| Formula | Symmetry | System | Functional | Remark | Result |
|---|---|---|---|---|---|
| InNbTa | I4mm | - | PET-OMAD-S (machine-learned potential) | - | bulk modulus B 142 GPa |
| La2AgAl7 | P4mm | - | r2SCAN | - | average DOS within approximately ±0.4 eV of the Fermi level 0.348 states/eV per atom |
| AlCu5Pt6 | Cmmm | - | EAM (force field) | doubtful: it relaxed to a cell whose proportions differ from the given one's by over 8% | Voigt–Reuss–Hill shear modulus 53.53 GPa; VRH-averaged elastic modulus E 147.0 GPa; ν (Hill average) 0.373; polycrystalline longitudinal elastic wave velocity v_l 4.073 km/s; aggregate shear-wave velocity V_S 1.835 km/s; Debye temperature from elastic constants 260.8 K |
| Zr4SnC2As | Amm2 | - | r2SCAN | - | V/N 17.3 Å^3/atom |
| Cd2SnTe5Zn2 | Cm | neutral tellurium vacancy defect (Vac(Te)) (next to 2 Zn), 30-atom cell, from the pure elements | HSE06 | - | formation energy E_f 1.00 eV |
| (100) B4Mn3 surface | Immm | 4.4 Å film | PBEsol | doubtful | ⟨d_NN⟩ 1.889 Å; film thickness measured between the outermost atomic centers 3.092 Å; separation of the closest pair of atoms 1.694 Å |
| Cr3Si-type PtTa3 | - | - | SCAN+rVV10 | - | average DOS within approximately ±0.4 eV of the Fermi level 0.928 states/eV per atom |
| Mg4O5Sr | C2/m | - | PBEsol | - | V/N 11.2 Å^3/atom |
| (001) calcium metagermanate surface | C2/c | 8.0 Å film | LDA | - | electron affinity 3.91 eV |
| Ta2AgAl3 | P63/mmc | (10-10) surface, 9.0 Å film | r2SCAN+SOC | - | average DOS within approximately ±0.2 eV of the Fermi level 0.413 states/eV per atom |
| (100) LaO2SbY surface | I4mm | 9.8 Å film | HSE12 | doubtful: it includes the strain energy of another functional's geometry | specific surface energy 0.84 J/m² |
| IrRuScZr | F-43m | - | PET-OMAD-S (machine-learned potential) | - | bulk modulus B 176 GPa |
| (10-11) Cr6Ta7 surface | R-3m | 4.2 Å film | PBEsol | - | specific surface energy 3.38 J/m² |
| (110) Cu2MoTi3 surface | P4/mmm | 8.9 Å film | EAM (force field) | - | specific surface energy 1.63 J/m² |
| Al4As4Ga3N3 | Imm2 | - | r2SCAN | - | average DOS within approximately ±0.4 eV of the Fermi level 0.101 states/eV per atom |
| Mn5Si | P-62m | - | HSE12s | - | average DOS within approximately ±0.4 eV of the Fermi level 0.559 states/eV per atom |